Crystal  Space group  Case  Functional  Result
tetragonal Zr2N  #136  -  rSCAN  near-Fermi-level density of states (DOS, window half-width ≈ 0.2 eV) 0.436 states/eV per atom
PtPd2NiGe4  Pm  -1.5% uniaxial strain along [100], other dimensions held  DFT-PBE  near-Fermi-level density of states (DOS, window half-width ≈ 0.2 eV) 0.325 states/eV per atom; E_strain 2.397 meV/atom; uniaxial stress σ (positive in tension) -3.178 GPa